Computed values

Calculations on Ba6SbPo2I3 (C2/m, monoclinic) with r2SCAN+rVV10 yield a mean atoms-in-molecules (AIM) basin volume for Ba of 31.4 Å³, a mean atoms-in-molecules (AIM) basin volume for Sb of 58.7 Å³, a mean atoms-in-molecules (AIM) basin volume for Po of 58.5 Å³ and a mean atoms-in-molecules (AIM) basin volume for I of 54.3 Å³.